r²SCAN predicts that the (112̄0) surface of trigonal SrCaLaIn₅As₆ (No. 156) (remark: on (11−20), N next to Ca and La, H to As and Ca) has an activation barrier E_a for NH₃(ads) dissociation calculated with the r2SCAN functional of 0.81 eV and a r²SCAN transition state energy for dissociative chemisorption of NH₃ of -0.28 eV.
r²SCAN predicts that the (131) surface of monoclinic Ti₆CN₅ (No. 12) (remark: on (131), N next to Ti, H to N and Ti) has an activation barrier E_a for NH₃(ads) dissociation calculated with the r2SCAN functional of 0.99 eV, a r²SCAN barrier height E_b for dissociative chemisorption of gaseous NH₃ of 0.27 eV and a r²SCAN transition state energy for dissociative chemisorption of NH₃ of 0.27 eV.
r²SCAN predicts that the (110) surface of NbFe2Ni8Ga5 (P4/mmm) (remark: on the NbNi4Ga3 side of (110), N next to Nb, H to Nb and Ni) has an activation barrier E_a for NH₃(ads) dissociation calculated with the r2SCAN functional of 1.00 eV, a r²SCAN transition state energy for dissociative chemisorption of NH₃ of -0.47 eV and a final-state energy for NH₃ dissociation onto adjacent sites (r2SCAN) of -1.40 eV.
r²SCAN gives the (011) surface of orthorhombic Yb₂NiCdSn₂ (No. 26) (remark: on the Yb2NiSn side of (011), N next to Yb, H to Ni and Yb) an activation barrier E_a for NH₃(ads) dissociation calculated with the r2SCAN functional of 0.68 eV, a r²SCAN transition state energy for dissociative chemisorption of NH₃ of -0.32 eV and a final-state energy for NH₃ dissociation onto adjacent sites (r2SCAN) of -1.43 eV.